Computed values

PBE predicts that a neutral N interstitial in WRuN2 (P3m1) (32-atom cell) has a density of states within about 0.4 eV of the Fermi level of 0.504 states/eV per atom.